Computed values

Formula	Space group	System	Method	Remark	Result
bilayer of a-HfO$_{2}$ on top of a-InGaZnO$_{4}$	-	O vacancy (charge 0; 6.5 Å into the amorphous InGaZnO4 from the interface; nearest its centre are Ga at 1.6 Å, In at 1.9 Å and Zn at 2.2 Å) in a stack	PBEsol on HSE06 geometries	atoms' shifts narrowly missed their lab check; one small model of the interface	change in O 1s binding energy on introducing the defect (initial-state model, single atom, higher in value of 2 kinds of site 3.0 Å from the defect centre) 0.09 eV; defect-induced initial-state O 1s core-level shift for one atom 3.1 Å from the defect center 0.09 eV; defect-induced initial-state O 1s core-level shift for one atom 3.2 Å from the defect center -0.19 eV; defect-induced initial-state O 1s core-level shift for one atom 3.3 Å from the defect center 0.03 eV; defect-induced O 1s core-level binding energy shift (initial-state approximation, single atom at 3.4 Å from the defect centre, lower-valued of 2 groups there) 0.05 eV; change in O 1s binding energy on introducing the defect (initial-state model, single atom, higher in value of 2 kinds of site 3.4 Å from the defect centre) 0.24 eV
methylated amorphous SiO$_{2}$ with 2.8 × 10¹⁴ Si-CH$_{3}$/cm² and 1.4 × 10¹⁴ OH/cm² (SiOCH model)	-	reaction C3H9Si* + NH3 → C3H11NSi + H* at a full inhibitor layer of (dimethylamino)trimethylsilane (bound by SiMe3(NMe2) + H* → SiC3H9* + C2H7N; 0.7 per nm²), 1.45 nm² cell, gas at 10 Pa	transition-state theory on r2SCAN+rVV10	this method missed its lab check on layers' densities and losses; one patch of a glass that a learned potential made; the slab may have a lower form	decadic logarithm of the rate constant for release of the gaseous product from the surface in s⁻¹ at 250 °C 10.7; log10 of the reactive sticking probability at 250 °C -15.3
Si0.5Ge0.5(100)-(2×1), with one H on each dimer atom	-	Cl atom (in Cl2Si; bonded to Si; one of 2 alike) of reacted SiCl2 (inserted into a surface Ge-Si bond), coverage 0.82 per nm²	r2SCAN+rVV10	one random arrangement of the alloy; other products may be lower	d_Cl-Si 2.07 Å; height z (z = 0 at the top heavy atom of the adsorbate-free surface) 2.8 Å
Sc$_{4}$Ir$_{7}$Ge$_{6}$	Im$\bar{3}$m, no. 229	r2SCAN structure	HSE06 + Boltzmann transport with a constant mean free path	the same calculation in r2SCAN missed its lab check	apparent Hall density at T = 295 K based on the magnitude of the average R$_{H}$ 5.50 ×10²² cm⁻³; μ$_{Hall}$/ℓ (T = 295 K, MFP ℓ in nm) 0.438 cm² V⁻¹ s⁻¹
elementary step W(OH)* + * → WO* + H* on W(110)	-	-	rev-vdW-DF2	this method puts whole depositions too far uphill	ΔE$_{rxn}$ (species adsorbed separately) -0.62 eV
amorphous Al2O3 with 7.2 OH per nm²	-	full inhibitor layer of chlorotrimethylsilane (bound by SiMe3Cl + H* → SiC3H9* + HCl), 1.11 nm² cell, 2.7 molecules per nm²	r2SCAN+rVV10	one patch of a glass that a learned potential made; the slab has a lower form	maximum pinhole diameter after loss of the most weakly bound molecule 4.8 Å; fraction of surface area covered by the molecules' vdW spheres 0.76; largest pinhole diameter 3.3 Å; average adsorbate height above the surface (to the top atom of each molecule) 3.6 Å
gas-phase reaction HfF4 + NH3 → HfF3(NH2) + HF	-	-	ωB97M(2)//PBE0-D3(BJ)	not checked against measurements	reaction enthalpy ΔH$_{r}$ at T = 298 K 104.1 kJ mol⁻¹
a free-standing (001) film of 6 cation layers cut from polar orthorhombic (Pca21) Hf0.5Zr0.5O2	-	polar axis c, Hf and Zr in alternate planes, at -1.5% biaxial strain, with 1 × (OH⁻ added on the positive face and H⁺ added on the negative face) per 26 Å² cell	LDA on r2SCAN+rVV10 geometries	not checked against measurements	surface energy per unit area (mean of both faces, relative to the equally strained crystal and free H2O at 0 K) 1.31 J/m²; energy relative to the bulk monoclinic (P21/c) phase without strain and free H2O at 0 K 391.2 meV per cation; energy of the corresponding bulk at the same strain with respect to unstrained monoclinic (P21/c) bulk 41.4 meV per cation